When antiperovskite InNNi₃ is calculated with PBEsol+DMFT, the largest local d moment surviving at long times in the paramagnet is 0.013 μ_B, the max. instantaneous d moment is 1.014 μ_B and the quasiparticle mass enhancement factor m*/mb is 1.304. We ran PBEsol+DMFT on CrGaMn₂ (Fm3̄m) (-1.2% biaxial strain in the (001) plane) and found that its largest local d moment surviving at long times in the paramagnet is 4.114 μ_B and its max. instantaneous d moment is 4.247 μ_B. We ran PBEsol+DMFT on Cs₂H₆Pd (Fm3̄m) (at 3 GPa) and found that its largest local d moment surviving at long times in the paramagnet is 0.000 μ_B and its max. instantaneous d moment is 0.836 μ_B. When Hf₄HgPd (P4/mmm) is calculated with PBEsol+DMFT, the largest local d moment surviving at long times in the paramagnet is 0.013 μ_B, the max. instantaneous d moment is 0.794 μ_B and the quasiparticle mass enhancement factor m*/mb is 1.004. When IrNiSr (Imma) is calculated with PBEsol+DMFT, the largest local d moment surviving at long times in the paramagnet is 0.175 μ_B, the max. instantaneous d moment is 0.982 μ_B and the quasiparticle mass enhancement factor m*/mb is 1.443. We ran PBEsol+DMFT on Ge₄IrRu (P4/mmm) and found that its largest local d moment surviving at long times in the paramagnet is 0.117 μ_B, its max. instantaneous d moment is 1.417 μ_B and its quasiparticle mass enhancement factor m*/mb is 1.057. When MnSe₂ (manganese diselenide) (P3̄m1) (on the lattice of MnS2) is calculated with PBEsol+DMFT, the largest local d moment surviving at long times in the paramagnet is 3.243 μ_B and the max. instantaneous d moment is 3.485 μ_B. We ran PBEsol+DMFT on PdTe₂ (palladium ditelluride) (P3̄m1) and found that its largest local d moment surviving at long times in the paramagnet is 0.023 μ_B, its max. instantaneous d moment is 0.816 μ_B and its quasiparticle mass enhancement factor m*/mb is 1.018. When rutile VO2 (P42/mnm) is calculated with PBEsol+DMFT, the largest local d moment surviving at long times in the paramagnet is 0.652 μ_B, the max. instantaneous d moment is 1.572 μ_B and the quasiparticle mass enhancement factor m*/mb is 2.037. We ran PBEsol+DMFT on Co₂RuV (P4/mmm) and found that its largest local d moment surviving at long times in the paramagnet is 0.255 μ_B, its max. instantaneous d moment is 1.831 μ_B and its quasiparticle mass enhancement factor m*/mb is 1.411. When AsNiSb (P2₁/c) (on the lattice of IrSbAs) is calculated with PBEsol+DMFT, the largest local d moment surviving at long times in the paramagnet is 0.069 μ_B, the max. instantaneous d moment is 1.016 μ_B and the quasiparticle mass enhancement factor m*/mb is 1.148. When Br₆CaCs₂Mn (P3̄m1) is calculated with PBEsol+DMFT, the largest local d moment surviving at long times in the paramagnet is 4.870 μ_B and the max. instantaneous d moment is 4.883 μ_B. We ran PBEsol+DMFT on FeRh₂Sn (I4/mmm) and found that its largest local d moment surviving at long times in the paramagnet is 2.858 μ_B and its max. instantaneous d moment is 2.989 μ_B. When B2 MnNi is calculated with PBEsol+DMFT, the largest local d moment surviving at long times in the paramagnet is 3.642 μ_B and the max. instantaneous d moment is 3.773 μ_B. We ran PBEsol+DMFT on AgNi₃ (C2/m) and found that its largest local d moment surviving at long times in the paramagnet is 0.390 μ_B, its max. instantaneous d moment is 1.037 μ_B and its quasiparticle mass enhancement factor m*/mb is 2.702. We ran PBEsol+DMFT on Mg₂N₄TaTi (P2/m) and found that its largest local d moment surviving at long times in the paramagnet is 0.067 μ_B, its max. instantaneous d moment is 1.341 μ_B and its quasiparticle mass enhancement factor m*/mb is 1.075. When CoGaScZn (F4̄3m) is calculated with PBEsol+DMFT, the largest local d moment surviving at long times in the paramagnet is 0.487 μ_B, the max. instantaneous d moment is 1.446 μ_B and the quasiparticle mass enhancement factor m*/mb is 1.508. We ran PBEsol+DMFT on CsCl-type InRh (Pm3̄m) and found that its largest local d moment surviving at long times in the paramagnet is 0.089 μ_B, its max. instantaneous d moment is 1.142 μ_B and its quasiparticle mass enhancement factor m*/mb is 1.140. When AlCuRh₂ (Fm3̄m) is calculated with PBEsol+DMFT, the largest local d moment surviving at long times in the paramagnet is 0.104 μ_B, the max. instantaneous d moment is 1.148 μ_B and the quasiparticle mass enhancement factor m*/mb is 1.150. When Ta2Mo3N5 (P-6m2) is calculated with PBEsol+DMFT, the largest local d moment surviving at long times in the paramagnet is 0.126 μ_B, the max. instantaneous d moment is 1.692 μ_B and the quasiparticle mass enhancement factor m*/mb is 1.098. We ran PBEsol+DMFT on CrRh₂ (P6₃/mmc) and found that its largest local d moment surviving at long times in the paramagnet is 0.343 μ_B, its max. instantaneous d moment is 2.095 μ_B and its quasiparticle mass enhancement factor m*/mb is 1.279. We ran PBEsol+DMFT on Mo₃N₂ (R3̄c) and found that its largest local d moment surviving at long times in the paramagnet is 0.107 μ_B, its max. instantaneous d moment is 1.721 μ_B and its quasiparticle mass enhancement factor m*/mb is 1.126. When CInScTi₂ (P4/mmm) is calculated with PBEsol+DMFT, the largest local d moment surviving at long times in the paramagnet is 0.210 μ_B, the max. instantaneous d moment is 1.607 μ_B and the quasiparticle mass enhancement factor m*/mb is 1.214. When TaNb2N3 (P31m) is calculated with PBEsol+DMFT, the largest local d moment surviving at long times in the paramagnet is 0.070 μ_B, the max. instantaneous d moment is 1.636 μ_B and the quasiparticle mass enhancement factor m*/mb is 1.066. We ran PBEsol+DMFT on Al₂NiRh (P4/mmm) and found that its largest local d moment surviving at long times in the paramagnet is 0.074 μ_B, its max. instantaneous d moment is 1.102 μ_B and its quasiparticle mass enhancement factor m*/mb is 1.153. When FeMnRu₄V₂ (I4/mmm) is calculated with PBEsol+DMFT, the largest local d moment surviving at long times in the paramagnet is 3.298 μ_B and the max. instantaneous d moment is 3.534 μ_B. We ran PBEsol+DMFT on MoS₃ (molybdenum trisulfide) (P6₃) and found that its largest local d moment surviving at long times in the paramagnet is 0.049 μ_B and its max. instantaneous d moment is 1.748 μ_B. When Y2NiZnSi2 (Pmm2) is calculated with PBEsol+DMFT, the largest local d moment surviving at long times in the paramagnet is 0.057 μ_B, the max. instantaneous d moment is 0.991 μ_B and the quasiparticle mass enhancement factor m*/mb is 1.068. We ran PBEsol+DMFT on Pd₃Pt₂ (I4/mmm) (+1% biaxial strain in the (110) plane) and found that its largest local d moment surviving at long times in the paramagnet is 0.102 μ_B, its max. instantaneous d moment is 0.783 μ_B and its quasiparticle mass enhancement factor m*/mb is 1.094. When NiNb₂O₆ (nickel niobate) (C2/m) is calculated with PBEsol+DMFT, the largest local d moment surviving at long times in the paramagnet is 1.875 μ_B and the max. instantaneous d moment is 1.914 μ_B. When GaRuY (P6̄m2) is calculated with PBEsol+DMFT, the largest local d moment surviving at long times in the paramagnet is 0.095 μ_B, the max. instantaneous d moment is 1.493 μ_B and the quasiparticle mass enhancement factor m*/mb is 1.090. We ran PBEsol+DMFT on Ta3Ni2 (I4/mmm) and found that its largest local d moment surviving at long times in the paramagnet is 0.043 μ_B, its max. instantaneous d moment is 1.042 μ_B and its quasiparticle mass enhancement factor m*/mb is 1.082.